Computed values

| formula | method | remark | activation energy Ea (reference: reactants adsorbed separately) [eV] |
|---|---|---|---|
| Langmuir–Hinshelwood step Zn(C₂H₅)(a) + H(a) → Zn(a) + C₂H₆(a) on the (111) face of Ni | optB88-vdW//rev-vdW-DF2 | the same calculation in rev-vdW-DF2 missed its lab check | 1.44 |
| reaction H2O* + O* → 2 OH* on Si-terminated tetragonal MoSi2(112) | r2SCAN+rVV10//rev-vdW-DF2 | the same calculation in rev-vdW-DF2 missed its lab check; a lower minimum lies just before the saddle; the top lies below the separated reactants or products | -0.31 |